r2SCAN+U gives MnOF (space group P4₁2₁2) a largest atomic moment of 3.41 μB and a magnetisation of 1.44 T. r2SCANh predicts that BaBeGe2S6 (space group P1) has a formation energy of -1.05 eV per atom. DFT-r2SCAN predicts that Si₄P₃H₇ (space group R3) has a formation energy of -0.05 eV per atom. r2SCAN+rVV10 predicts that Yb₂CsBr₅ (space group I4/mcm) has a volume of 31.1 Å³ per atom.